Calculated properties

harmonic transition-state theory on optB88-vdW//rev-vdW-DF2 predicts that MoCl2_ads → MoCl_ads + Cl_ads on silicon-terminated Mo5Si3(110) (remark: the same calculation in rev-vdW-DF2 missed its lab check on barriers; the barrier may be too low, as DFT didn't follow the whole path) has a log10 of the forward rate coefficient in s⁻¹ at 200 °C of 1.0, a log10 of the forward rate coefficient in s⁻¹ at 300 °C of 3.2, a log10 of the forward rate coefficient in s⁻¹ at 400 °C of 4.7 and a base-10 logarithm of the per-site reverse rate constant in s⁻¹ at 300 °C and unit coverages of 4.0.

harmonic transition-state theory on RPBE//rev-vdW-DF2 predicts that SiH3N(CH3)2* → N(CH3)2* + SiH3* on silicon-terminated tetragonal WSi2(112) with 4.8 preadsorbed CH3/nm² (1.24 nm² surface supercell) (remark: the layer rearranges into a higher form than its reference, and a lower one may exist; may be too fast, as any rise to the separated fragments isn't counted; the reactant is unbound in this method, so this means little) has a log10 of the forward rate coefficient in s⁻¹ at 200 °C of -14.6, a log10 of the forward rate coefficient in s⁻¹ at 300 °C of -10.3 and a log10 of the forward rate coefficient in s⁻¹ at 400 °C of -7.2.

harmonic transition-state theory on RPBE//rev-vdW-DF2 predicts that the reaction Rh(hfac)(CO)2* → Rh(CO)2* + hfac* on Rh(111) precovered with 2.5 I per nm² (1.57 nm² cell, hfac: hexafluoroacetylacetonate) (remark: the barrier may be too high, as the path starts above the reactants' lowest state; the reactant is unbound in this method, so this means little) has a log10 of the forward rate coefficient in s⁻¹ at 200 °C of 5.6, a log10 of the forward rate coefficient in s⁻¹ at 300 °C of 7.1 and a log10 of the forward rate coefficient in s⁻¹ at 400 °C of 8.1.

harmonic transition-state theory on RPBE//rev-vdW-DF2 gives the Langmuir–Hinshelwood step MoI4* + Si* → MoI3* + SiI* on Si-precovered (17.7 Si per nm²), Si-terminated Mo3Si(110) (1.35 nm² surface supercell) (remark: the surface itself rearranges; the search may have missed a lower arrangement of the layer; the path may rise further; only an estimate, as no saddle converged) a lg(kf/s⁻¹) at 200 °C, site-normalised, unit coverages of 4.9, a lg(kf/s⁻¹) at 300 °C, site-normalised, unit coverages of 6.3, a lg(kf/s⁻¹) at 400 °C, site-normalised, unit coverages of 7.2 and a base-10 logarithm of the per-site reverse rate constant in s⁻¹ at 300 °C and unit coverages of -7.0.

harmonic transition-state theory on rev-vdW-DF2 predicts that the reaction NbH3Cp2* → NbH2Cp2* + H* on Si-terminated NbSi2(10-12) precovered with 4.9 I per nm² (2.05 nm² surface supercell) (remark: this method missed its lab check on clean surfaces' barriers; the surface itself rearranges; may be too fast, as any rise to the separated fragments isn't counted) has a log10 of the forward rate coefficient in s⁻¹ at 200 °C of 5.0, a log10 of the forward rate coefficient in s⁻¹ at 300 °C of 6.4 and a log10 of the forward rate coefficient in s⁻¹ at 400 °C of 7.4.

harmonic transition-state theory on r²SCAN+rVV10//rev-vdW-DF2 gives Ru(acac)3(ads) → Ru(CH3C(O)CHC(CH2)O)(acac)2(ads) + H(ads) on CH3-precovered Ru(10-15) (4.1 CH3/nm²) (1.69 nm² cell, acac: acetylacetonate) (remark: the same calculation in rev-vdW-DF2 missed its lab check on clean surfaces' barriers; may be too fast, as any rise to the separated fragments isn't counted) a log10 of the forward rate coefficient in s⁻¹ at 200 °C of 4.7, a log10 of the forward rate coefficient in s⁻¹ at 300 °C of 6.0 and a log10 of the forward rate coefficient in s⁻¹ at 400 °C of 6.9.

harmonic transition-state theory on rev-vdW-DF2 predicts that the surface reaction H2O_ads → OH_ads + H_ads on Mo(110) with 1.7 × 10¹⁴ cm⁻² of preadsorbed C6H6 (1.75 nm² surface supercell) (remark: this method missed its lab check on clean surfaces' barriers) has a log10 of the forward rate coefficient in s⁻¹ at 200 °C of 9.9, a log10 of the forward rate coefficient in s⁻¹ at 300 °C of 10.4, a log10 of the forward rate coefficient in s⁻¹ at 400 °C of 10.7 and a base-10 logarithm of the per-site reverse rate constant in s⁻¹ at 300 °C and unit coverages of -1.6.

harmonic transition-state theory on rev-vdW-DF2 predicts that the reaction Al(CH3CH(CH2)CH3)2(CH3O)* → Al(CH3CH(CH2)CH3)2* + CH3O* on Al-terminated D023-ZrAl3(110) (remark: this method missed its lab check on barriers) has a log10 of the forward rate coefficient in s⁻¹ at 200 °C of 5.8, a log10 of the forward rate coefficient in s⁻¹ at 300 °C of 7.1, a log10 of the forward rate coefficient in s⁻¹ at 400 °C of 8.1, a base-10 logarithm of the per-site reverse rate constant in s⁻¹ at 300 °C and unit coverages of 6.9 and a log₁₀ of the surface reaction probability per collision from the gas phase at 300 °C of 0.0.

harmonic transition-state theory on r²SCAN+rVV10//rev-vdW-DF2 predicts that HCN* → CH* + N* on Al/Cu-terminated θ-CuAl2(101) (remark: the same calculation in rev-vdW-DF2 missed its lab check on barriers; the surface itself rearranges) has a log10 of the forward rate coefficient in s⁻¹ at 200 °C of 4.6, a log10 of the forward rate coefficient in s⁻¹ at 300 °C of 6.1, a log10 of the forward rate coefficient in s⁻¹ at 400 °C of 7.2, a base-10 logarithm of the per-site reverse rate constant in s⁻¹ at 300 °C and unit coverages of 0.6 and a log₁₀ of the surface reaction probability per collision from the gas phase at 300 °C of 0.0.

harmonic transition-state theory on RPBE//rev-vdW-DF2 predicts that CCF(ads) → CF(ads) + C(ads) on Ir(100) has a log10 of the forward rate coefficient in s⁻¹ at 200 °C of 2.9, a log10 of the forward rate coefficient in s⁻¹ at 300 °C of 4.7, a log10 of the forward rate coefficient in s⁻¹ at 400 °C of 6.0 and a base-10 logarithm of the per-site reverse rate constant in s⁻¹ at 300 °C and unit coverages of -2.5.

harmonic transition-state theory on optB88-vdW//rev-vdW-DF2 predicts that the reaction Ta(NH)I3* + H* → Ta(NH)I2* + HI* on N-terminated ε-TaN(10-11) (remark: the same calculation in rev-vdW-DF2 missed its lab check on barriers; a pose with a barely broken bond is lower; the barrier may be far too high, as the path may not begin at the reactant's lowest pose) has a lg(kf/s⁻¹) at 200 °C, site-normalised, unit coverages of -13.9, a lg(kf/s⁻¹) at 300 °C, site-normalised, unit coverages of -9.2 and a lg(kf/s⁻¹) at 400 °C, site-normalised, unit coverages of -5.8.

harmonic transition-state theory on r²SCAN+rVV10//rev-vdW-DF2 predicts that Si3H8(ads) → SiH3SiHSiH3(ads) + H(ads) on tetragonal MoSi2(110) (Mo/Si termination) (remark: the same calculation in rev-vdW-DF2 missed its lab check on barriers; an adsorbate has partly split; it probably has a faster way to split) has a log10 of the forward rate coefficient in s⁻¹ at 200 °C of 10.7, a log10 of the forward rate coefficient in s⁻¹ at 300 °C of 11.1, a log10 of the forward rate coefficient in s⁻¹ at 400 °C of 11.3 and a base-10 logarithm of the per-site reverse rate constant in s⁻¹ at 300 °C and unit coverages of 9.3.

harmonic transition-state theory on rev-vdW-DF2 predicts that COOH* → CO2* + H* on Si-terminated HfSi(210) (b < c < a) (remark: this method missed its lab check on barriers) has a log10 of the forward rate coefficient in s⁻¹ at 200 °C of 9.1, a log10 of the forward rate coefficient in s⁻¹ at 300 °C of 9.8, a log10 of the forward rate coefficient in s⁻¹ at 400 °C of 10.3 and a base-10 logarithm of the per-site reverse rate constant in s⁻¹ at 300 °C and unit coverages of 2.4.

harmonic transition-state theory on optB88-vdW//rev-vdW-DF2 predicts that the reaction CH3CHCH3* → CH3CHCH2* + H* on Si/Ti-terminated C54-TiSi2(131) (axes a < b < c) (remark: the same calculation in rev-vdW-DF2 missed its lab check on barriers) has a log10 of the forward rate coefficient in s⁻¹ at 200 °C of 7.5, a log10 of the forward rate coefficient in s⁻¹ at 300 °C of 8.6, a log10 of the forward rate coefficient in s⁻¹ at 400 °C of 9.4 and a base-10 logarithm of the per-site reverse rate constant in s⁻¹ at 300 °C and unit coverages of 9.5.

harmonic transition-state theory on RPBE//rev-vdW-DF2 predicts that dissociation of adsorbed SiHCl3 into SiCl3* and H* on Si-terminated NiSi2(111) bearing 1.7 PF3 per nm² (1.15 nm² surface supercell) (remark: may be too fast, as any rise to the separated fragments isn't counted; the reactant is unbound in this method, so this means little) has a log10 of the forward rate coefficient in s⁻¹ at 200 °C of 6.6, a log10 of the forward rate coefficient in s⁻¹ at 300 °C of 7.6 and a log10 of the forward rate coefficient in s⁻¹ at 400 °C of 8.3.

harmonic transition-state theory on r²SCAN+rVV10//rev-vdW-DF2 gives N(CH3)3_ads → CH3N(CH2)CH3_ads + H_ads on aluminum-terminated Ni2Al3(10-11) (remark: the same calculation in rev-vdW-DF2 missed its lab check on barriers) a log10 of the forward rate coefficient in s⁻¹ at 200 °C of 0.7, a log10 of the forward rate coefficient in s⁻¹ at 300 °C of 2.7, a log10 of the forward rate coefficient in s⁻¹ at 400 °C of 4.2, a base-10 logarithm of the per-site reverse rate constant in s⁻¹ at 300 °C and unit coverages of -3.7 and a log₁₀ of the surface reaction probability per collision from the gas phase at 300 °C of -4.4.

harmonic transition-state theory on rev-vdW-DF2 predicts that the surface reaction SiF2CH3_ads → SiFCH3_ads + F_ads on NiSi(010) terminated by both Ni and Si atoms (axis convention b < a < c) (remark: this method missed its lab check on barriers) has a log10 of the forward rate coefficient in s⁻¹ at 200 °C of 8.5, a log10 of the forward rate coefficient in s⁻¹ at 300 °C of 9.2, a log10 of the forward rate coefficient in s⁻¹ at 400 °C of 9.7 and a base-10 logarithm of the per-site reverse rate constant in s⁻¹ at 300 °C and unit coverages of 5.9.

harmonic transition-state theory on r²SCAN+rVV10//rev-vdW-DF2 predicts that the reaction CH2CN* → CHCN* + H* on Co/Si-terminated CoSi2(110) (remark: the same calculation in rev-vdW-DF2 missed its lab check on barriers) has a log10 of the forward rate coefficient in s⁻¹ at 200 °C of 9.5, a log10 of the forward rate coefficient in s⁻¹ at 300 °C of 10.2, a log10 of the forward rate coefficient in s⁻¹ at 400 °C of 10.7 and a base-10 logarithm of the per-site reverse rate constant in s⁻¹ at 300 °C and unit coverages of 6.9.

harmonic transition-state theory on r²SCAN+rVV10//rev-vdW-DF2 gives the surface reaction WO(CH3)Cl3(ads) + H(ads) → WOCl3(ads) + CH4(ads) on W(110) (remark: the same calculation in rev-vdW-DF2 missed its lab check on barriers; the barrier may be far too high, as the path may not begin at the reactant's lowest pose) a lg(kf/s⁻¹) at 200 °C, site-normalised, unit coverages of -2.0, a lg(kf/s⁻¹) at 300 °C, site-normalised, unit coverages of 0.7, a lg(kf/s⁻¹) at 400 °C, site-normalised, unit coverages of 2.6 and a base-10 logarithm of the per-site reverse rate constant in s⁻¹ at 300 °C and unit coverages of -2.3.

harmonic transition-state theory on RPBE//rev-vdW-DF2 gives the surface step H2* → 2 H* over Al-terminated RuAl(100) carrying 5.6 Cl per nm² (1.07 nm² surface supercell) (remark: the search may have missed a lower arrangement of the layer) a log10 of the forward rate coefficient in s⁻¹ at 200 °C of 1.7, a log10 of the forward rate coefficient in s⁻¹ at 300 °C of 3.5, a log10 of the forward rate coefficient in s⁻¹ at 400 °C of 4.8, a base-10 logarithm of the per-site reverse rate constant in s⁻¹ at 300 °C and unit coverages of 0.2 and a decadic logarithm of the reactive sticking coefficient at 300 °C in the absence of blocking by the layer of -11.5.

harmonic transition-state theory on r²SCAN+rVV10//rev-vdW-DF2 gives CH2CCHCC_ads → CHCCHCC_ads + H_ads on aluminum-terminated NiAl(100) (remark: the same calculation in rev-vdW-DF2 missed its lab check on barriers) a log10 of the forward rate coefficient in s⁻¹ at 200 °C of 4.4, a log10 of the forward rate coefficient in s⁻¹ at 300 °C of 6.1, a log10 of the forward rate coefficient in s⁻¹ at 400 °C of 7.2 and a base-10 logarithm of the per-site reverse rate constant in s⁻¹ at 300 °C and unit coverages of 1.9.

harmonic transition-state theory on RPBE//rev-vdW-DF2 predicts that the reaction PF2O* → PFO* + F* on Pt(111) has a log10 of the forward rate coefficient in s⁻¹ at 200 °C of -5.7, a log10 of the forward rate coefficient in s⁻¹ at 300 °C of -2.5, a log10 of the forward rate coefficient in s⁻¹ at 400 °C of -0.2 and a base-10 logarithm of the per-site reverse rate constant in s⁻¹ at 300 °C and unit coverages of 6.7.

harmonic transition-state theory on r²SCAN+rVV10//rev-vdW-DF2 predicts that the reaction NiCp(NO)* → Ni(cyclo[CCHCHCHCH])(NO)* + H* on Ni-terminated δ-Ni2Si(100) (axes b < a < c) precovered with 22.9 Ni per nm² (1.05 nm² cell) (remark: the same calculation in rev-vdW-DF2 missed its lab check on clean surfaces' barriers; may include the slab's own magnetism; the program warned about an electronic state; may be too fast, as any rise to the separated fragments isn't counted) has a log10 of the forward rate coefficient in s⁻¹ at 200 °C of 5.0, a log10 of the forward rate coefficient in s⁻¹ at 300 °C of 6.5, a log10 of the forward rate coefficient in s⁻¹ at 400 °C of 7.5 and a log₁₀ of the surface reaction probability per collision from the gas phase at 300 °C of 0.0.

harmonic transition-state theory on rev-vdW-DF2 gives the reaction Ti(CH3CH(CH2)O)(CH3CH(CH3)O)3* → Ti(CH3CH(CH3)O)3* + CH3CH(CH2)O* on Si/Ti-terminated Ti5Si3(0001) (remark: this method missed its lab check on barriers; the program warned about an electronic state; the barrier may be too low, as DFT didn't follow the whole path) a log10 of the forward rate coefficient in s⁻¹ at 200 °C of 10.0, a log10 of the forward rate coefficient in s⁻¹ at 300 °C of 10.6, a log10 of the forward rate coefficient in s⁻¹ at 400 °C of 11.0 and a base-10 logarithm of the per-site reverse rate constant in s⁻¹ at 300 °C and unit coverages of 1.0.